Calculated properties

SOGGA11-X gives BaPdTe (I4_1md, No. 109) a calculated band gap of 2.52 eV.
hybrid DFT (HSE06) predicts that LaZrCu2Sb2 (P-3m1, No. 164) has a calculated band gap of 0.00 eV.
hybrid DFT (HSE06) predicts that AgGa3 (P4/mmm, No. 123) has a calculated band gap of 0.00 eV.
DFT (LDA) predicts that CaRh2P2 (I4/mmm, No. 139) has a calculated band gap of 0.00 eV.